TaNb₂AlB₈ (P6/mmm), W_Ta, 1 in 4; r²SCAN; density of states N(E) averaged over approximately EF ± 0.4 eV 0.248 states/eV per atom
CaMgY₂(110) surface (P4/mmm), 5.3 Å film; WC; workfunction 2.32 eV
In₃Al₃N₂As₄ (P3m1), S_As (site 3 of 4), 1 in 12; r²SCAN; substitutional energy -0.83 eV
Ni3Au2CuSn6 (P-3m1), neutral Cu-on-Sn antisite (site 2 of 3), 36-atom cell, from the pure elements; r²SCAN+rVV10 (remark: doubtful); E_f 1.36 eV
TiAg₄ (I4/m); EAM (force field); bulk modulus B 104 GPa
PbRu₂O₆ (P3̄1m), neutral Pb_Ru, 27-atom cell; OFR2; calculated energy gap between occupied and unoccupied states 0.000 eV
SrRhZnIn (R3m); r²SCAN; heat of formation -0.44 eV per atom
beta-aluminum titanate (Cmcm), Ni_Al, 12.5% Ni; r²SCAN+rVV10 (remark: doubtful: the run may have ended in a false, metastable or unconverged electronic or spin state); total magnetization of the cell 3 μB; highest spin magnetic moment among all atomic sites 2.008 μB
Ag₂Al(010) surface (Cm), 8.7 Å film; HSE06 (remark: doubtful); density of states N(E) averaged over approximately EF ± 0.2 eV 0.261 states/eV per atom
Cd₄Sn₅GeO₁₆ (P1̄), neutral V_Cd (site 2 of 2), 26-atom cell; r²SCAN; total magnetization of the cell 2 μB; highest spin magnetic moment among all atomic sites 0.763 μB
Pt₂AgSe₄ (I4₁/amd), Ir_Pt, 1 in 8; r²SCAN; a 7.604 Å; length of lattice vector c 10.74 Å; average distance from the impurity site to the 6 nearest atoms 2.500 Å; relative variation of the volume per atom -0.552 %
Hf₄FeIr₃ (I4/mmm); PBEsol; density of states N(E) averaged over approximately EF ± 0.4 eV 0.693 states/eV per atom; spin polarisation of the electronic states near the Fermi level 10.25 %; highest spin magnetic moment among all atomic sites 1.425 μB
Ru₃Al₂B₂(100) surface (Cmmm), 7.6 Å film; PBEsol; workfunction 4.50 eV
Lu₄Zr₃O₁₂ (P1̄), neutral V_Zr (site 1 of 2), 38-atom cell, from the pure elements; PBEsol (remark: doubtful: two programs disagree under PBEsol); E_f 16.15 eV
Pd₅AuIn₃ (P6₃/mcm), Cu_Pd (14-fold site), 1 in 20; r²SCAN; substitutional energy 0.81 eV
CaMg₃Zn(010) surface (P2₁/m), 8.5 Å film; r²SCAN; E_surf 0.77 J m-2
CdHg₂S₃(100) surface (Imm2), 12.4 Å film; HISS; electron affinity χ 4.64 eV
AuAg₂InSn (Fmm2); WC; density of states N(E) averaged over approximately EF ± 0.4 eV 0.371 states/eV per atom
Y₃Ag₂In (P4/mmm); SevenNet-l3i5 (machine-learned potential); lowest optical-branch frequency at the BZ center (negative for an imaginary mode) 54.51 1/cm
PdN₂O₆, sheet; HISS; calculated largest energy gap near the Fermi level 4.796 eV; calculated energy gap between occupied and unoccupied states 4.796 eV
VRuIrGa(110) surface (F4̄3m), 8.5 Å film; vdW-DF-cx; workfunction 4.48 eV
TaPtSe₃Te (Cm), sheet, 4 layers; r²SCAN+D3(BJ) (remark: doubtful); workfunction 4.37 eV
rhombohedral nickel carbide, Si_C, 1 in 8; SCAN+rVV10 (remark: doubtful: it includes the strain energy of another functional's geometry); substitutional energy 0.49 eV
SrMgPt₂Sn (I4̄m2); HSE06; calculated band gap Eg 0.00 eV
yttrium scandate (YScO₃) (Pnma), (001)-oriented surface, 10.8 Å film; r²SCAN+D3(BJ); electron affinity χ 1.78 eV
Sr₃Pd₂Ge₄ (C2/m); PBEsol (remark: without LO-TO splitting); highest optical phonon frequency at Γ 249 1/cm
NiAgF2 (R-3m); r²SCAN; highest spin magnetic moment among all atomic sites 1.712 μB; mean Fermi velocity ⟨vF⟩ 5.556 10⁵ m/s
AgCuAl3 (I4mm), neutral Cu-on-Ag antisite, 45-atom cell, from the pure elements; SG4 (remark: doubtful: it includes the strain energy of another functional's geometry); E_f -0.06 eV
HfZr4TiN6 (P4mm); HSE12s; density of states N(E) averaged over approximately EF ± 0.4 eV 0.304 states/eV per atom
Zn3Mo2O9 (P21/m), V substituting for Mo (site 1 of 2), 1 in 4; SCAN0; calculated energy gap between occupied and unoccupied states 0.000 eV
ZnHfN2 (R-3m), (11-20) surface, 9.9 Å film; HSE06; calculated band gap Eg 2.58 eV
Sc₅Bi₃O₄S₈ (Imm2); SevenNet-l3i5+D3(BJ) (machine-learned potential); cell volume per atom 18.7 Å3/atom